DFT results

- CCoTi (space group P$\bar{6}$2m): r2SCAN Bader volume averaged over Ti sites 8.2 Å3, Bader volume averaged over Co sites 10.1 Å3, Bader volume averaged over C sites 10.4 Å3
- MoS$_{4}$Se$_{2}$Te$_{2}$W$_{3}$ (space group P3m1): r2SCAN+rVV10 Bader volume averaged over W sites 14.4 Å3, Bader volume averaged over Mo sites 13.0 Å3, Bader volume averaged over Te sites 26.7 Å3, Bader volume averaged over Se sites 23.7 Å3, Bader volume averaged over S sites 22.0 Å3
- Br$_{4}$Ga$_{2}$I$_{4}$Pt (space group C2/m): r2SCAN+rVV10 Bader volume averaged over Pt sites 23.6 Å3, Bader volume averaged over Ga sites 14.0 Å3, Bader volume averaged over I sites 42.3 Å3, Bader volume averaged over Br sites 39.7 Å3
- MgO$_{6}$Te$_{2}$Zn (space group C2/c): r2SCAN Bader volume averaged over Mg sites 5.2 Å3, Bader volume averaged over Zn sites 10.9 Å3, Bader volume averaged over Te sites 17.8 Å3, Bader volume averaged over O sites 15.3 Å3
- Ba$_{2}$O$_{6}$ScTc (space group C2/m): r2SCAN Bader volume averaged over Ba sites 22.7 Å3, Bader volume averaged over Sc sites 8.2 Å3, Bader volume averaged over Tc sites 9.4 Å3, Bader volume averaged over O sites 13.3 Å3
- BaGe$_{2}$Mg$_{4}$Si (space group P4/mmm): r2SCAN Bader volume averaged over Ba sites 27.3 Å3, Bader volume averaged over Mg sites 7.5 Å3, Bader volume averaged over Ge sites 39.4 Å3, Bader volume averaged over Si sites 50.1 Å3
- NaCeRhH6 (space group F-43m): r2SCAN Bader volume averaged over Na sites 8.8 Å3, Bader volume averaged over Ce sites 20.6 Å3, Bader volume averaged over Rh sites 16.9 Å3, Bader volume averaged over H sites 8.3 Å3
- Au$_{3}$ScY$_{2}$ (space group P4/mmm): r2SCAN Bader volume averaged over Y sites 15.5 Å3, Bader volume averaged over Sc sites 11.2 Å3, Bader volume averaged over Au sites 29.5 Å3
- Co3Te8 (space group R-3): r2SCAN Bader volume averaged over Co sites 12.6 Å3, Bader volume averaged over Te sites 27.6 Å3
- Cu$_{6}$TiZn (space group C2/m): r2SCAN Bader volume averaged over Ti sites 9.7 Å3, Bader volume averaged over Cu sites 12.8 Å3, Bader volume averaged over Zn sites 11.8 Å3
- BaCuGaPt (space group R3m): r2SCAN Bader volume averaged over Ba sites 29.3 Å3, Bader volume averaged over Pt sites 27.2 Å3, Bader volume averaged over Cu sites 18.1 Å3, Bader volume averaged over Ga sites 18.7 Å3
- HfNiPtSc (space group F$\bar{4}$3m): r2SCAN Bader volume averaged over Sc sites 10.2 Å3, Bader volume averaged over Hf sites 13.9 Å3, Bader volume averaged over Ni sites 17.8 Å3, Bader volume averaged over Pt sites 25.9 Å3